First-principles data

formula & symmetry & theory & remark & result & expt. \\
\hline
BiSbO3 & Pna21 & HSE & - & calculated direct gap E$_g$^dir 3.42 eV; calculated band gap including spin-orbit coupling 3.15 eV & - \\
monoclinic O3 Rh1 Sm1 & P2$_1$/m, monoclinic & HSE & 4f levels left out & calculated direct gap E$_g$^dir 2.58 eV; calculated band gap including spin-orbit coupling 2.56 eV & - \\
tetragonal Nb20 O53 W1 & P4/m, tetragonal & HSE & - & calculated direct gap E$_g$^dir 2.47 eV & - \\
Cu2MgTiO4 & C2/c & HSE & - & calculated direct gap E$_g$^dir 2.80 eV & - \\
monoclinic Al3 As2 Ga1 P2 & C2, monoclinic & HSE & - & calculated direct gap E$_g$^dir 2.16 eV; volumetric mass density 3.47 g/cc; formation energy with respect to competing phases 13 meV atom⁻¹ & - \\
orthorhombic Be1 Cs2 S4 Ti1 & Fddd, orthorhombic & HSE & - & calculated direct gap E$_g$^dir 3.27 eV; calculated band gap including spin-orbit coupling 3.27 eV & - \\
monoclinic P6 Pt4 Sr1 & C2/c, monoclinic & HSE & - & calculated direct gap E$_g$^dir 0.96 eV; calculated band gap including spin-orbit coupling 0.84 eV & - \\
orthorhombic lithium gallium telluride & Pna2$_1$, orthorhombic & r²SCAN & - & calculated direct gap E$_g$^dir 2.20 eV & LiGaTe2 (chalcopyrite, I-42d): band gap 2.31 eV \\